- unsupported w-ZnO(0001) film (P6_3mc, 7 cation layers), 2×2 cell, with 2 × (OH⁻ added on the positive face and H⁺ added on the negative face), doped with 1 Be for Zn per 36 Å² cell, dopants in the middle layers: r2SCAN on r2SCAN+rVV10 geometries (remark: not checked against measurements) solution energy (taking up wurtzite BeO and giving off wurtzite ZnO) 0.716 eV per Be